| compound | theory | remark | reaction energy with each species adsorbed separately [eV] |
|---|---|---|---|
| the reaction MoO(CH3)Cl* → MoO(CH3)* + Cl* on Mo(110) | RPBE//rev-vdW-DF2 | this method puts whole depositions too far uphill | -0.59 |
| the reaction CCHCCCH(C)O* → CCHCC* + CCHO* on Ru(10-15) | RPBE//rev-vdW-DF2 | not checked against measurements | -1.31 |